DFT results

formula	symmetry	method	formation energy [eV per atom]
Ca2TiRuO6	I4/m, No. 87	r2SCAN	-2.73